gas-phase dissociative ionization e⁻ + NHSiMe3 → (CH3)2SiNH⁺ + CH3 + 2 e⁻, parent molecule: trimethylsilylaminyl radical | CCSD(T)//ωB97X-D3(BJ) (remark: not checked against measurements) | 0 K thermochemical threshold energy: 10.13 eV
gas-phase ion-pair formation e⁻ + SeH(OEt) → SeH⁻ + OEt⁺ (rearranged) + e⁻ | CCSD(T)//ωB97X-D3(BJ) (remark: not checked against measurements) | 0 K thermochemical threshold energy: 6.39 eV